DFT results

r2SCAN+rVV10 gives Rh(111) in contact with FeSi-type RhSi(001) (remark: this method failed its lab check) an interfacial work of separation of 4.32 J/m^2, an adhesion energy W_ad (capped at twice the metal's surface energy) of 4.32 J/m^2 and a contact angle (CA) of 52 deg.
r2SCAN+rVV10 gives tetragonal MoSi2(110) grown on tetragonal Sr2ZnN2(001) (remark: this method failed a lab check: work of separation) an interfacial work of separation of 1.07 J/m^2.